Task: estimate the r2SCAN+rVV10 result for W2O3S3 in Cmm2.
Answer: E_f -1.17 eV per atom

Q: What does PBE give for Sr3In3Si2TaO14 in P321, #150 (remark: doubtful: it includes the strain energy of another functional's geometry)?
A: The E_f is -2.59 eV per atom.

Q: What does PBEsol give for ruthenium nickel silicide (RuNiSi2) in Pmn21, #31?
A: The E_f is -0.65 eV per atom.

Q: What does PBE give for terbium iron antimonide (TbFe4Sb8) in I4/mmm, #139?
A: The E_f is 0.22 eV per atom.